First-principles data

Pb4 S1 Se1 Te2 in Pm, #6 by DD-RSH-CAM -> calculated band gap Eg 0.54 eV